Simulation summary

Compound, System, Theory, Remark, "Mean ICOHP before the modification step for the back bonds to tungsten that remain intact, at a lifted surface tungsten atom bonded to 3 of the added nitrogen atoms [eV]", Modified-surface mean ICOHP for the intact backbonds to W at a lifted surface W atom that binds 3 of the introduced N atoms [eV]
"N-covered W(110) at a coverage of 10.6 N atoms/nm², starting from the clean surface", in-plane supercell area: 0.85 nm2, r²SCAN+rVV10, "a rebuilt layer, which a real surface needn't reach; from a provisional projection", -2.57, -2.57